Calculated properties

[HSE06+D4] Ga3PAs2 in Imm2: calculated lowest direct band-gap energy E_dir = 1.479 eV
[SevenNet-l3i5 (machine-learned potential)] Sr3TiRuO7 in I4mm, -4.5% biaxial strain in the (110) plane, other dimensions held: energy relative to the unstrained structure = 61.86 meV/atom, half-trace of the in-plane stress tensor (compression negative) = -18.72 GPa
[vdW-DF] Mo2Pt in R32: calculated electronic band gap = 0.00 eV
[PET-OMat-S (machine-learned potential)] TiP-type molybdenum monocarbide: V/N = 10.4 A^3/atom
[PBEsol] ordered Ge1.5Si1.5N4 in Imm2, +2% equibiaxial strain in (001): calculated lowest direct band-gap energy E_dir = 1.830 eV
[PET-MAD-S 1.6 (machine-learned potential)] ordered Ga0.2Al0.8As in R3m, +3.6% equibiaxial strain in (0001): V/N = 24.2 A^3/atom
[HSE06@PBE] rutile germanium oxide, +2.4% biaxial strain parallel to (001), zero out-of-plane strain: calculated lowest direct band-gap energy E_dir = 2.931 eV; vs lab value: unstrained GeO2 (rutile, P42/mnm): band gap = 4.6 eV
[PET-OMAD-S (machine-learned potential)] Cu5Pd in C2/m, +0.8% equibiaxial strain in (010): V/N = 12.1 A^3/atom